crystal & case & functional & remark & result \\
\hline
Ti(NH)Cl₃(ads) → TiNCl₃(ads) + H(ads) on TiN(100) with mixed N/Ti termination & - & harmonic transition-state theory on rev-vdW-DF2 & this method missed its lab check on barriers & lg(k_fwd/s⁻¹) at 200 °C -2.7; lg(k_fwd/s⁻¹) at 300 °C -0.1; lg(k_fwd/s⁻¹) at 400 °C 1.8; log10(k_rev/s⁻¹) at 300 °C, per site at unit coverages 8.2 \\
decomposition CH₂CHCH₂* → CH₂CHCH* + H* over Si-terminated IrSi(011), indexed with b < a < c & - & harmonic transition-state theory on rev-vdW-DF2 & this method missed its lab check on barriers & lg(k_fwd/s⁻¹) at 200 °C 2.3; lg(k_fwd/s⁻¹) at 300 °C 4.2; lg(k_fwd/s⁻¹) at 400 °C 5.5; log10(k_rev/s⁻¹) at 300 °C, per site at unit coverages 4.7 \\
the reaction Co(EtCp)* + O* → Co(cyclo[C(CHCH3)CHCHCHCH])* + OH* on Co(0001) & - & harmonic transition-state theory on rev-vdW-DF2 & this method missed its lab check on barriers & 200 °C forward rate constant per site at unit coverages, log10(k/s⁻¹) 3.0; 300 °C forward rate constant per site at unit coverages, log10(k/s⁻¹) 4.8; 400 °C forward rate constant per site at unit coverages, log10(k/s⁻¹) 6.0; log10(k_rev/s⁻¹) at 300 °C, per site at unit coverages 8.0 \\
dissociation of adsorbed SiClF into SiF* and Cl* on Si-terminated t-MoSi₂(112) (tetragonal) & - & harmonic transition-state theory on rev-vdW-DF2 & this method missed its lab check on barriers & lg(k_fwd/s⁻¹) at 200 °C 9.2; lg(k_fwd/s⁻¹) at 300 °C 9.8; lg(k_fwd/s⁻¹) at 400 °C 10.2 \\
the reaction CH3C(C)OH* → CH3C(C)O* + H* on Ru(0001) & - & harmonic transition-state theory on optB88-vdW//rev-vdW-DF2 & the same calculation in rev-vdW-DF2 missed its lab check on barriers & lg(k_fwd/s⁻¹) at 200 °C 8.7; lg(k_fwd/s⁻¹) at 300 °C 9.6; lg(k_fwd/s⁻¹) at 400 °C 10.2; log10(k_rev/s⁻¹) at 300 °C, per site at unit coverages 7.3 \\
IrH(CO)* → IrH* + CO* on Ir(111) & - & harmonic transition-state theory on rev-vdW-DF2 & this method missed its lab check on barriers & lg(k_fwd/s⁻¹) at 200 °C 8.2; lg(k_fwd/s⁻¹) at 300 °C 9.0; lg(k_fwd/s⁻¹) at 400 °C 9.5; log10(k_rev/s⁻¹) at 300 °C, per site at unit coverages 10.4 \\
the reaction AlH(CH3)2* + ScI3* → AlH(CH3)2I* + ScI2* on Al/Sc-terminated Al3Sc(111) & - & harmonic transition-state theory on optB88-vdW//rev-vdW-DF2 & the same calculation in rev-vdW-DF2 missed its lab check on barriers; the saddle is only one stage's, and another may be higher; DFT didn't follow the whole path & 200 °C forward rate constant per site at unit coverages, log10(k/s⁻¹) 3.4; 300 °C forward rate constant per site at unit coverages, log10(k/s⁻¹) 5.2; 400 °C forward rate constant per site at unit coverages, log10(k/s⁻¹) 6.4; log10(k_rev/s⁻¹) at 300 °C, per site at unit coverages 13.1 \\
surface reaction CHCHC(ads) → C₂H₂(ads) + C(ads) on Mo/N-terminated β-Mo₂N(001) & - & harmonic transition-state theory on r2SCAN+rVV10//rev-vdW-DF2 & the same calculation in rev-vdW-DF2 missed its lab check on barriers; the surface itself rearranges & lg(k_fwd/s⁻¹) at 200 °C 7.6; lg(k_fwd/s⁻¹) at 300 °C 8.5; lg(k_fwd/s⁻¹) at 400 °C 9.1; log10(k_rev/s⁻¹) at 300 °C, per site at unit coverages -1.6 \\
the reaction Ru(acac)2(CO)2* → Ru(CH3C(O)CC(CH3)O)(acac)(CO)2* + H* on Al-terminated RuAl(100) & acac: acetylacetonate & harmonic transition-state theory on optB88-vdW//rev-vdW-DF2 & the same calculation in rev-vdW-DF2 missed its lab check on barriers & lg(k_fwd/s⁻¹) at 200 °C 5.4; lg(k_fwd/s⁻¹) at 300 °C 6.8; lg(k_fwd/s⁻¹) at 400 °C 7.8; log10 of the reaction probability per gas-surface collision at 300 °C 0.0 \\
the reaction CH3CH(CH3)NCHCHNC(CH3)CH3* → CH3CH(CH3)NCHCHNC(CH2)CH3* + H* on Al/Co-terminated CoAl(110) & - & harmonic transition-state theory on RPBE//rev-vdW-DF2 & the program warned about an electronic state & lg(k_fwd/s⁻¹) at 200 °C 6.7; lg(k_fwd/s⁻¹) at 300 °C 7.9; lg(k_fwd/s⁻¹) at 400 °C 8.8; log10(k_rev/s⁻¹) at 300 °C, per site at unit coverages 2.5 \\
step Al(acac)_ad → Al_ad + acac_ad on the Rh(211) slab & acac: acetylacetonate & harmonic transition-state theory on optB88-vdW//rev-vdW-DF2 & the same calculation in rev-vdW-DF2 missed its lab check on barriers & lg(k_fwd/s⁻¹) at 200 °C -4.9; lg(k_fwd/s⁻¹) at 300 °C -1.7; lg(k_fwd/s⁻¹) at 400 °C 0.5; log10(k_rev/s⁻¹) at 300 °C, per site at unit coverages 4.7 \\
the reaction CH3CHCH* → CH2CHCH* + H* on Si-terminated NiSi2(111) & - & harmonic transition-state theory on r2SCAN+rVV10//rev-vdW-DF2 & the same calculation in rev-vdW-DF2 missed its lab check on barriers & lg(k_fwd/s⁻¹) at 200 °C 1.3; lg(k_fwd/s⁻¹) at 300 °C 3.2; lg(k_fwd/s⁻¹) at 400 °C 4.4; log10(k_rev/s⁻¹) at 300 °C, per site at unit coverages 3.0 \\
reaction Ni(CH2CHCH2)(Cp)* → Ni(Cp)* + CH2CHCH2* on Ni-terminated δ-Ni2Si(100) (axes b < a < c) & - & harmonic transition-state theory on r2SCAN+rVV10//rev-vdW-DF2 & the same calculation in rev-vdW-DF2 missed its lab check on barriers; the saddle is mainly another motion than the bond's breaking & lg(k_fwd/s⁻¹) at 200 °C 10.6; lg(k_fwd/s⁻¹) at 300 °C 11.0; lg(k_fwd/s⁻¹) at 400 °C 11.3; log10(k_rev/s⁻¹) at 300 °C, per site at unit coverages 7.3; log10 of the reaction probability per gas-surface collision at 300 °C 0.0 \\
reaction Mo((CH3)3CN)2(C2H5)Cl* → Mo((CH3)3CN)2(C2H4)Cl* + H* on Mo(110) & - & harmonic transition-state theory on rev-vdW-DF2 & this method missed its lab check on barriers; a bond is so stretched that an adsorbate may be little more than its pieces & lg(k_fwd/s⁻¹) at 200 °C 9.1; lg(k_fwd/s⁻¹) at 300 °C 9.6; lg(k_fwd/s⁻¹) at 400 °C 10.0 \\
the reaction cyclo[CH(Si)CHCHCHCH]* → (Cp)* + Si* on Ni/Si-terminated NiSi(111) & - & harmonic transition-state theory on RPBE//rev-vdW-DF2 & - & lg(k_fwd/s⁻¹) at 200 °C 11.4; lg(k_fwd/s⁻¹) at 300 °C 11.8; lg(k_fwd/s⁻¹) at 400 °C 12.2; log10(k_rev/s⁻¹) at 300 °C, per site at unit coverages 7.1 \\
the reaction NbF5* → NbF4* + F* on Si-terminated NbSi2(10-12) & - & harmonic transition-state theory on RPBE//rev-vdW-DF2 & the reactant is unbound in this method, so this means little & lg(k_fwd/s⁻¹) at 200 °C 13.0; lg(k_fwd/s⁻¹) at 300 °C 13.0; lg(k_fwd/s⁻¹) at 400 °C 12.9 \\